First-principles data

## beta-Ga2O3, pair made of a Be-on-Ga substitution and a Hf-on-Ga substitution, charge +1, spin 1/2, on the Ga site with 4 O at a mean 1.84 Å and the Ga site with 6 O at a mean 2.00 Å, about C1 symmetry, nucleus: Ga with 6 O at 1.91 to 2.11 Å, 2.11 Å from the atom with the most spin
hybrid DFT (HSE06) results
remark: the isotropic part lacks core polarization
Fermi contact term for ⁶⁹Ga: -45.4 MHz
Ga-69 dipolar hyperfine constant A_dip (A∥ = A_iso + 2A_dip): -0.79 MHz